First-principles data

SrVHTeO6 (P21/c), (10-1) surface, ending in O over O (out of VO), Sr (out of SrO), O (out of SrO), Te, V (out of VO), HO and O, from the bulk band edges
functional: r2SCAN
VBM depth below vacuum: 6.44 eV

triclinic DyCuW2O8(100) slab (P-1), top layer a half layer of CuO2, then O, from the bulk band edges
functional: HSE06
remark: 4f levels left out
VBM depth below vacuum: 6.65 eV

monoclinic KH2PO2 (potassium hypophosphite) (C2/c), (110) facet, top layer H, then HPO, from the bulk band edges
functional: r2SCAN
VBM depth below vacuum: 6.45 eV

triclinic In2(C2O4)(SeO3)2·4H2O(001) slab (P-1), top layer O, then O and H, from the bulk band edges
functional: r²SCAN+rVV10
VBM depth below vacuum: 7.02 eV

GaTi2V2Se8 (Imm2), (001) surface, ending in 2 Se over 2 Se and 2 Ti, from the bulk band edges
functional: HSE06
VBM depth below vacuum: 5.81 eV

triclinic TeO2 (tellurium dioxide) (P-1), (100) facet, top layer TeO, then O, from the bulk band edges
functional: HSE06
VBM depth below vacuum: 6.30 eV

marcasite-type iron diselenide(100) slab (Pnnm), top layer Se, then Fe, from the bulk band edges
functional: r2SCAN
VBM depth below vacuum: 5.47 eV

Sr2Ca(PO4)2 (R-3m), (0001) surface, ending in Sr over 3 O, from the bulk band edges
functional: r2SCAN
VBM depth below vacuum: 4.28 eV